First-principles data

compound & space group & system & method & remark & result \\
\hline
GaZnTa$_{4}$C$_{2}$ & P$\bar{6}$m2, No. 187 & Cd substitutional on Ga, substitution level 1/4 & TM & - & average DOS within approximately ±0.4 eV of the Fermi level 0.350 states/eV per atom \\
MoTi$_{2}$SeTe$_{5}$ & Cm, No. 8 & - & DFT-r2SCAN & - & average DOS within approximately ±0.4 eV of the Fermi level 0.711 states/eV per atom \\
AlLa$_{4}$SbSe$_{2}$ & P2/m, No. 10 & - & DFT-HSE06 & - & average DOS within approximately ±0.4 eV of the Fermi level 0.362 states/eV per atom \\
Cd$_{5}$ZnRu & Immm, No. 71 & - & DFT-HSE06 & - & average DOS within approximately ±0.4 eV of the Fermi level 0.341 states/eV per atom \\
SnZn$_{3}$Au$_{4}$Ca$_{2}$ & P$\bar{4}$m2, No. 115 & - & DFT-PBEsol & - & average DOS within approximately ±0.4 eV of the Fermi level 0.391 states/eV per atom \\
Al$_{10}$CuCoW$_{4}$ & Pmmm, No. 47 & - & DFT-r2SCAN & - & average DOS within approximately ±0.4 eV of the Fermi level 0.226 states/eV per atom; DOS spin polarization near E$_{F}$ -40.72 %; largest local magnetic moment (spin contribution) 1.813 μB \\
copper germanium sulfide & Imm2, No. 44 & Rh substitutional on Ge, substitution level 1/5 & SG4 & - & average DOS within approximately ±0.4 eV of the Fermi level 0.255 states/eV per atom \\
TaTiC$_{2}$ & R$\bar{3}$m, No. 166 & - & SOGGA & - & average DOS within approximately ±0.4 eV of the Fermi level 0.284 states/eV per atom \\
WNb$_{3}$SeTe$_{7}$ & Cm, No. 8 & neutral Te interstitial, 36-atom supercell & TM & - & average DOS within approximately ±0.4 eV of the Fermi level 0.601 states/eV per atom \\
WHfC & P31m, No. 157 & neutral C monovacancy (site 2 of 2), 27-atom supercell & r2SCAN+SOC & - & average DOS within approximately ±0.4 eV of the Fermi level 0.487 states/eV per atom \\
InIrO$_{4}$ & P2$_{1}$/c, No. 14 & - & DFT-PBEsol & - & average DOS within approximately ±0.4 eV of the Fermi level 0.529 states/eV per atom \\
MnTa$_{3}$ & P4/mmm, No. 123 & Hf substitutional on Ta (13-fold site), substitution level 1/24 & r2SCAN+SOC & - & average DOS within approximately ±0.4 eV of the Fermi level 0.699 states/eV per atom \\
WTa$_{2}$CN$_{2}$ & P3m1, No. 156 & neutral N monovacancy (next to 6 Ta), 24-atom supercell & DFT-HSE06 & - & average DOS within approximately ±0.4 eV of the Fermi level 0.199 states/eV per atom \\
Ag6SnSb & P4/mmm & Mg substituting for Sn, 1 in 4 & r2SCAN+SOC & doubtful & average DOS within approximately ±0.4 eV of the Fermi level 0.288 states/eV per atom \\
InRhIrTi & I$\bar{4}$m2, No. 119 & Mg substitutional on In, substitution level 1/8 & DFT-PBEsol & - & average DOS within approximately ±0.4 eV of the Fermi level 0.323 states/eV per atom \\
Nb$_{2}$Ta$_{3}$Hf$_{2}$C$_{7}$ & I4mm, No. 107 & N substitutional on C (site 6 of 7), 2.86% N doping & r2SCAN+SOC & - & average DOS within approximately ±0.4 eV of the Fermi level 0.289 states/eV per atom \\
Al$_{4}$GaRhSc & P4/mmm, No. 123 & Zn substitutional on Al, substitution level 1/16 & DFT-PBEsol & - & average DOS within approximately ±0.4 eV of the Fermi level 0.291 states/eV per atom \\
AlCu$_{2}$Ti & Fm$\bar{3}$m, No. 225 & Mg substitutional on Al, substitution level 1/8 & DFT-PBEsol & - & average DOS within approximately ±0.4 eV of the Fermi level 0.435 states/eV per atom \\
PtCoGeSi & Pmc2$_{1}$, No. 26 & Ga substitutional on Co, substitution level 1/8 & r2SCAN+SOC & - & average DOS within approximately ±0.4 eV of the Fermi level 0.280 states/eV per atom \\
Co$_{7}$Ta$_{6}$ mu phase & - & Zn substitutional on Co (6-fold site), substitution level 1/28 & DFT-HSE06 & - & average DOS within approximately ±0.4 eV of the Fermi level 0.527 states/eV per atom \\
TiIrGa5 & P4/mmm & Si substituting for Ga (11-fold site), 20% Si & DFT-r2SCAN & - & average DOS within approximately ±0.4 eV of the Fermi level 0.430 states/eV per atom \\
Al$_{7}$Cu & P1, No. 1 & neutral Al monovacancy (next to 11 Al and 1 Cu), 32-atom supercell & DFT-r2SCAN & - & average DOS within approximately ±0.4 eV of the Fermi level 0.327 states/eV per atom \\
Mn$_{8}$Nb$_{3}$Si & P3m1, No. 156 & neutral Nb monovacancy (next to 12 Mn, 3 Nb and 1 Si), 36-atom supercell & DFT-r2SCAN & doubtful & average DOS within approximately ±0.4 eV of the Fermi level 0.906 states/eV per atom; DOS spin polarization near E$_{F}$ -8.92 %; total magnetic moment per cell 22.18 μB; largest local magnetic moment (spin contribution) 2.824 μB \\
AlCdAg$_{2}$Te$_{4}$ & C2, No. 5 & - & DFT (LDA) & - & average DOS within approximately ±0.4 eV of the Fermi level 0.521 states/eV per atom \\